{"formula": "silicon vacancy close to the Si(001)/Al2O3 interface", "case": "8.6 Å into the Si from interface 2, the lower (001) face of Si against Al2O3, at a site bonded to 4 Si", "xc": "HSE06", "remark": "one site in one model; this method missed its lab check", "Fermi contact coupling of 29Si at the atom carrying the most spin, charge state -3 [MHz]": -408.8}
{"formula": "H interstitial near the interfaces of HfO2 on SiO2 on Si(110)", "case": "1.2 Å into the Si from interface 1, the upper (110) face of Si against SiO2, bonded to 1 O at charge +1, bonded to 1 Si at charge -1", "xc": "HSE06", "remark": "one site in one model; this method missed its lab check", "Fermi contact coupling of 29Si at the atom carrying the most spin, charge state 0 [MHz]": -250.5}